amorphous ternary oxide containing indium and gallium in a mole ratio of 3 to 1, O atom (bonded to 2 In and 2 Ga at 1.93 to 2.47 Å), defect-free, melt-quenched sample 7 by r²SCAN with semicore states (remark: such values missed their lab check; a learned potential made the glass) -> ¹⁷O quadrupolar coupling constant C_Q -2.42 MHz
Cu on Ga's site near the interface of amorphous Al2O3 on amorphous InGaZnO4, 0.5 Å into the amorphous InGaZnO4 from interface 2, at a site bonded to 5 O by HSE (remark: one site in one model) -> net magnetic moment (spin only) in charge state -2 0.00 μ_B, nearest-neighbor distance of the Cu atom, to O, charge state -2 1.839 Å, partial charge of the copper atom from intrinsic atomic orbitals, charge state -2 0.78 e
fluorinated wurtzite ZnO(10-10) with 11.9 F per nm², Al atom (in AlCl2; bonded to 2 Cl, and to F and O of the surface) of reacted AlCl3 (split into AlCl2 (on F and O) and Cl (on Zn)), adsorbed at an areal density of 0.75/nm² by PBEsol ΔSCF on r²SCAN+rVV10 geometries (remark: not checked against measurements; the surface is metastable, as it has a lower form; other products may be lower) -> EB(Al 2p3/2) − EB(Al 2p3/2 of Al bonded to 3 Cl in gas-phase AlCl3) -1.51 eV
wurtzite AlN in P63mc, C on N's site next to Zr on Al's site, charge +1, spin 1/2, about C3v symmetry, nucleus: N with 4 Al at 1.90 to 1.96 Å, 5.08 Å from the atom with the most spin by DD-PBE0 on HSE06 geometries -> isotropic part of the nitrogen-14 hyperfine tensor 0.96 MHz, ¹⁴N dipolar HFCC A_dip (A∥ = A_iso + 2A_dip) 0.60 MHz, ¹⁴N quadrupole coupling constant e²qQ/h 0.55 MHz, Voronoi spin population of the atom 0.011 electrons